{"formula": "tetragonal Fe4Pt4Ni", "sg": "I4/mmm, #139", "case": "at a pressure of 16 GPa", "xc": "HSE12", "density of states within about 0.2 eV of the Fermi level [states/eV per atom]": 0.326, "spin polarisation near the Fermi level [%]": -40.39, "largest spin moment on one atom [μB]": 3.418}
{"formula": "orthorhombic HfPtO4", "sg": "Cmmm, #65", "case": "starting from the P2/m structure", "xc": "RPA@r²SCAN", "formation energy [eV/atom]": -2.10}
{"formula": "tetragonal VHfS4", "sg": "I-4, #82", "case": "AFM, alternating (101) planes", "xc": "DFT-PBEsol", "density [g/cm³]": 4.095, "mean distance to the nearest neighbour [Å]": 2.226}
{"formula": "RuGe2", "sg": "C2/m", "xc": "PET-OMat-S (machine-learned potential)", "bulk modulus [GPa]": 141}